FeAlRh₂O₆ (iron aluminum rhodium oxide) (P-6m2)
functional: r²SCAN+U
E_compound − E_competing phases: 15 meV atom⁻¹

Ti2TcO6 (P2/m)
functional: r²SCAN
E_compound − E_competing phases: 15 meV atom⁻¹

MgAu2Al (Fm-3m)
functional: r²SCAN
remark: with spin-orbit coupling
E_compound − E_competing phases: 59 meV atom⁻¹

Ni6Ga3GeAs2 (Pmn21)
functional: r²SCAN
E_compound − E_competing phases: 31 meV atom⁻¹
DOS at EF: 0.30 per eV per atom

Ta₇B₂ (tantalum boride) (Pmmm)
functional: r²SCAN
E_compound − E_competing phases: 27 meV atom⁻¹
E_coh per atom: 7.95 eV per atom
DOS at EF: 0.76 per eV per atom

Sc₂MoN₄ (scandium molybdenum nitride) (Pnma)
functional: r²SCAN
E_compound − E_competing phases: 53 meV atom⁻¹

Tl₃FeI₅ (thallium iron iodide) (P2₁/m)
functional: r²SCAN+U+rVV10
E_compound − E_competing phases: 45 meV atom⁻¹

InGaGe₂Te (Imma)
functional: r²SCAN+rVV10
E_compound − E_competing phases: 55 meV atom⁻¹
DOS at EF: 0.05 per eV per atom

Rb₅K₄Pt₂C₄I₅ (C2/m)
functional: r²SCAN+rVV10
E_compound − E_competing phases: 35 meV atom⁻¹

MnCuPo₂ (P4/nmm)
functional: r²SCAN
remark: with spin-orbit coupling
E_compound − E_competing phases: 93 meV atom⁻¹

FeNi₂Ge₃ (iron nickel germanide) (Pnma)
functional: r²SCAN
E_compound − E_competing phases: 51 meV atom⁻¹

Zn₃HfPN₅ (Cm)
functional: r²SCAN+rVV10
E_compound − E_competing phases: 19 meV atom⁻¹